Ca2LaAu2 (P2_1/m)
functional: r2SCAN meta-GGA
reflectivity at 450 nm: 48 %
reflectivity at 550 nm: 58 %
reflectivity at 633 nm: 62 %
reflectivity at 650 nm: 62 %

Mg3ZnGa3 (C2/m)
functional: r2SCAN meta-GGA
reflectivity at 450 nm: 75 %
reflectivity at 550 nm: 66 %
reflectivity at 633 nm: 60 %
reflectivity at 650 nm: 59 %

HoPtAl (Pnma)
functional: r2SCAN meta-GGA
reflectivity at 450 nm: 50 %
reflectivity at 550 nm: 50 %
reflectivity at 633 nm: 56 %
reflectivity at 650 nm: 57 %

Tb5Au2Bi (I4/mcm)
functional: r2SCAN meta-GGA
reflectivity at 450 nm: 37 %
reflectivity at 550 nm: 44 %
reflectivity at 633 nm: 49 %
reflectivity at 650 nm: 50 %

Ti2Co3Si (P6_3/mmc)
functional: r2SCAN meta-GGA
reflectivity at 450 nm: 60 %
reflectivity at 550 nm: 57 %
reflectivity at 633 nm: 55 %
reflectivity at 650 nm: 55 %

Ca2Pt5Si3 (Ibam)
functional: r2SCAN meta-GGA
reflectivity at 450 nm: 45 %
reflectivity at 550 nm: 52 %
reflectivity at 633 nm: 58 %
reflectivity at 650 nm: 58 %

Zr4BN2 (Cmcm)
functional: r2SCAN meta-GGA
reflectivity at 450 nm: 45 %
reflectivity at 550 nm: 46 %
reflectivity at 633 nm: 51 %
reflectivity at 650 nm: 52 %

ScPtAu2 (I4/mmm)
functional: r2SCAN meta-GGA
reflectivity at 450 nm: 49 %
reflectivity at 550 nm: 54 %
reflectivity at 633 nm: 52 %
reflectivity at 650 nm: 51 %

Sc2ZrNi2 (P4/mbm)
functional: r2SCAN meta-GGA
reflectivity at 450 nm: 50 %
reflectivity at 550 nm: 50 %
reflectivity at 633 nm: 55 %
reflectivity at 650 nm: 55 %

MgZrAu2Zn2 (P-3m1)
functional: r2SCAN meta-GGA
reflectivity at 450 nm: 50 %
reflectivity at 550 nm: 46 %
reflectivity at 633 nm: 51 %
reflectivity at 650 nm: 52 %

Hf2NiPt (Amm2)
functional: r2SCAN meta-GGA
reflectivity at 450 nm: 51 %
reflectivity at 550 nm: 50 %
reflectivity at 633 nm: 55 %
reflectivity at 650 nm: 56 %

CaLaPd2Pt6B2 (P6/mmm)
functional: r2SCAN meta-GGA
reflectivity at 450 nm: 51 %
reflectivity at 550 nm: 55 %
reflectivity at 633 nm: 58 %
reflectivity at 650 nm: 58 %

ScPd2AgGa2 (P-3m1)
functional: r2SCAN meta-GGA
reflectivity at 450 nm: 42 %
reflectivity at 550 nm: 48 %
reflectivity at 633 nm: 64 %
reflectivity at 650 nm: 66 %

Zr2IrZn (P21/m)
functional: r2SCAN meta-GGA
reflectivity at 450 nm: 45 %
reflectivity at 550 nm: 51 %
reflectivity at 633 nm: 55 %
reflectivity at 650 nm: 55 %

Y4ScTe5 (I4/m)
functional: r²SCAN+rVV10
reflectivity at 450 nm: 14 %
reflectivity at 550 nm: 20 %
reflectivity at 633 nm: 41 %
reflectivity at 650 nm: 45 %

Mg3Au2Zn2P4 (P-3m1)
functional: r2SCAN meta-GGA
reflectivity at 450 nm: 43 %
reflectivity at 550 nm: 40 %
reflectivity at 633 nm: 40 %
reflectivity at 650 nm: 39 %